| formula | space group | case | method | result |
|---|---|---|---|---|
| Mn3CuZn4 | Cmmm | +2.4% shear strain between [010] and [001] | PBEsol | density of states N(E) averaged over approximately EF ± 0.2 eV 0.660 states/eV per atom; spin polarisation of the electronic states near the Fermi level -46.83 %; largest atomic spin magnetic moment 2.725 μ_B; energy relative to the unstrained structure 1.511 meV atom⁻¹; shear stress τ 1.627 GPa |
| TiZr3HfN5 | Cm | -2.4% uniaxial strain along [001] | PBEsol | density of states N(E) averaged over approximately EF ± 0.2 eV 0.354 states/eV per atom; energy relative to the unstrained structure 6.834 meV atom⁻¹; axial stress under uniaxial loading (tensile positive) -7.977 GPa |
| NbTi2Ge6 | C222 | -3% biaxial strain in the (010) plane | PBE | density of states N(E) averaged over approximately EF ± 0.2 eV 0.344 states/eV per atom; energy relative to the unstrained structure 30.85 meV atom⁻¹; average of the two in-plane principal stresses (tension taken as positive) -10.94 GPa |
| Cu3Ir3V2 | P-4m2 | at 20 GPa | BLYP | density of states N(E) averaged over approximately EF ± 0.2 eV 0.944 states/eV per atom |